First-principles data

Task: estimate the DFT (PBEsol) result for the (010) surface plane of CoFe (Cmmm) (d_slab = 6.0 Å).
Answer: net moment 2.23 μB/atom

Q: What does rev-vdW-DF2 give for a sheet of Ge2SeTe (P21/m) (2 layers)?
A: The electron affinity is 3.75 eV.

Q: What does DFT (PBE) give for the (10-10) surface of LiTlGe (P63mc) (15.6 Å film) (remark: doubtful: it includes the strain energy of another functional's geometry)?
A: The surface energy is 0.30 J/m2.

Q: What does DFT-LDA give for ordered In0.6Al0.4P0.8As0.2 (R3m)?
A: The volume is 23.3 Å³/atom.

Task: estimate the DFT (PBEsol) result for the (010) surface plane of ordered Mg0.25Cd0.75S0.5Se0.5 (Cm) (d_slab = 8.4 Å).
Answer: surface energy 0.40 J/m2

Q: What does vdW-DF-C09 give for a substitutional As impurity at the Se site (site 4 of 4) in a sheet of GeSb2Se4 (site fraction 1/16) (remark: doubtful)?
A: The net spin moment of the cell is 0.274 μB and the largest spin moment on one atom is 0.039 μB.

Q: What does DFT (PBEsol) give for the (001) surface plane of α-cristobalite SiO2 (d_slab = 10.6 Å)?
A: The electron affinity is 4.39 eV.
As measured, SiO2 (phase not stated) has an electron affinity of 0.9 eV.

Task: estimate the DFT (PBE) result for the (110) surface plane of NaFeF3 (Cmcm) (d_slab = 9.0 Å).
Answer: surface energy 0.41 J/m2

Q: What does SevenNet-0 (machine-learned potential) give for the (100) surface plane of SrCu2O3 (Cmmm) (d_slab = 5.9 Å)?
A: The surface energy is 0.75 J/m2.

Q: What does r2SCAN meta-GGA give for the (0001) surface of beta-Ge3N4 (P63/m) (7.7 Å film)?
A: The ionization energy is 6.16 eV.

Task: estimate the revPBE result for bcc K.
Answer: density of states within about 0.2 eV of the Fermi level 0.649 states/eV per atom and mean Fermi velocity 9.274 10⁵ m/s

Task: estimate the r2SCAN+D3(BJ) result for B2NAs (P1).
Answer: theoretical band gap 0.00 eV